| Formula | Space group | Case | Method | Remark | Result |
|---|---|---|---|---|---|
| Mg2SO | P4/mmm | - | DFT (PBEsol) | - | Γ-point frequency of the computational cell's topmost phonon branch 483.2 cm^-1 |
| Al8C4S3O | R3m | - | DFT (PBEsol) | - | Γ-point frequency of the computational cell's topmost phonon branch 737.0 cm^-1; mixing energy relative to Al2CO and Al2CS in the R3m structure 1.908 meV atom⁻¹ |
| Ba2MnCoO6 | P-3m1 | - | PET-OMat-S (machine-learned potential) | - | Γ-point frequency of the computational cell's topmost phonon branch 630.0 cm^-1 |
| Al2Cl5F | - | 2D sheet | DFT (PBE) | - | Γ-point frequency of the computational cell's topmost phonon branch 522.6 cm^-1 |
| rock-salt LiCl | Fm-3m | - | DFT (PBEsol) | - | Γ-point frequency of the computational cell's topmost phonon branch 241.3 cm^-1 |
| AlB3P4 | P-43m | - | DFT (PBEsol) | - | Γ-point frequency of the computational cell's topmost phonon branch 697.8 cm^-1; mixing energy relative to BP and AlP in the F-43m structure 258.5 meV atom⁻¹ |
| TaNbV2O10 | Pm | - | DFT (PBE) | - | Γ-point frequency of the computational cell's topmost phonon branch 1004 cm^-1 |
| Cd3SeS2 | Imm2 | - | Stillinger-Weber (force field) | - | Γ-point frequency of the computational cell's topmost phonon branch 373.3 cm^-1; mixing energy relative to CdSe and CdS in the F-43m structure 3.381 meV atom⁻¹ |
| GaIn2B5N8 | Pm | - | r2SCAN meta-GGA | - | Γ-point frequency of the computational cell's topmost phonon branch 1234 cm^-1 |
| BaSrTi2O6 | R3m | - | DFT (PBEsol) | - | Γ-point frequency of the computational cell's topmost phonon branch 793.6 cm^-1 |
| ordered Mg0.25Zn0.75O | Pm-3m | - | DFT (PBE) | - | Γ-point frequency of the computational cell's topmost phonon branch 452.9 cm^-1; mixing energy relative to MgO and ZnO in the Fm-3m structure -4.989 meV atom⁻¹ |
| YAg2Au2In | Imm2 | - | PET-OMat-S (machine-learned potential) | - | Γ-point frequency of the computational cell's topmost phonon branch 223.7 cm^-1 |
| ordered PbSe0.5S0.5 | P4/mmm | - | DFT-LDA | - | Γ-point frequency of the computational cell's topmost phonon branch 112.0 cm^-1 |
| ordered InSb0.25As0.75 | P-43m | - | revPBE | doubtful | Γ-point frequency of the computational cell's topmost phonon branch 184.3 cm^-1 |
| ordered InAs0.75P0.25 | P-43m | - | GFN1-xTB (tight binding) | - | Γ-point frequency of the computational cell's topmost phonon branch 319.7 cm^-1; mixing energy relative to InAs and InP in the F-43m structure -18.67 meV atom⁻¹ |
| HfTiO4 | I-4m2 | - | DFT-LDA | - | Γ-point frequency of the computational cell's topmost phonon branch 875.9 cm^-1 |
| VCl3 | - | 2D sheet | DFT (PBEsol) | - | Γ-point frequency of the computational cell's topmost phonon branch 361.6 cm^-1; maximum local spin moment 1.823 μ_B |
| Au4Pb2As3Sb | Cm | - | PET-MAD-S 1.6 (machine-learned potential) | - | Γ-point frequency of the computational cell's topmost phonon branch 273.1 cm^-1 |
| ZnGeTe3 | Pm | - | PET-OMAD-S (machine-learned potential) | - | Γ-point frequency of the computational cell's topmost phonon branch 185.5 cm^-1 |
| MgGeSi2N4 | I-4 | - | DFT-LDA | doubtful | Γ-point frequency of the computational cell's topmost phonon branch 901.2 cm^-1 |
| Pb4TeS3 | Pm-3m | - | r2SCAN meta-GGA | - | Γ-point frequency of the computational cell's topmost phonon branch 113.4 cm^-1 |
| ordered Ge0.5Si0.5O2 | F222 | - | DFT (PBEsol) | - | Γ-point frequency of the computational cell's topmost phonon branch 876.1 cm^-1 |
| BiTiO3 | R-3c | - | SevenNet-0 (machine-learned potential) | doubtful: it relaxed to a cell whose proportions differ from the given one's by over 8% | Γ-point frequency of the computational cell's topmost phonon branch 565.0 cm^-1 |
| Mg3ZnSO3 | Amm2 | - | DFT (PBEsol) | - | Γ-point frequency of the computational cell's topmost phonon branch 470.2 cm^-1 |